| Formula | System | Theory | Remark | Result |
|---|---|---|---|---|
| W self-diffusion along the coincidence interface of W(001) with TiN(001) | 8:9 coincidence cell, rotation angle 45°, TiN strained by -0.2% and -0.2% | r2SCAN | this method missed its lab check; an idealized interface; may depend on the cell's width | tungsten self-interstitial migration barrier, [010] direction 2.89 eV; tungsten self-interstitial migration barrier, [-100] direction 2.89 eV |
| self-diffusion in bulk W | - | RPBE | the same calculation in r2SCAN missed its lab check; the path in the bulk is nearly flat, and its top is unsure | migration barrier of the W self-interstitial 0.00 eV |